optB86b-vdW run on Fe2CoGa (F-43m) finished: net magnetization = 1.3 μB/atom; vs measured: Fe2CoGa (L2_1, Fm-3m): saturation moment per atom 1.27 μB
revPBE+D3 run on Magnéli phase V5O9 (P-1) finished: net magnetization = 0.5 μB/atom
HSEsol run on tetragonal gadolinium cuprate (I4/mmm) (remark: in its own antiferromagnetic order) finished: net magnetization = 0.0 μB/atom
BEEF-vdW run on rock-salt ytterbium monophosphide finished: net magnetization = 0.0 μB/atom
r2SCAN+D4 run on hexagonal Rh3 Th7 (P63mc) finished: net magnetization = 0.0 μB/atom
r2SCAN+D4 run on columbite manganese niobate (remark: in its own antiferromagnetic order) finished: net magnetization = 0.0 μB/atom
HSE06+D3 run on cubic Cu2 Ni1 Sn1 (Fm-3m) finished: net magnetization = 0.1 μB/atom
BEEF-vdW run on AuCu3-type YPd3 finished: net magnetization = 0.0 μB/atom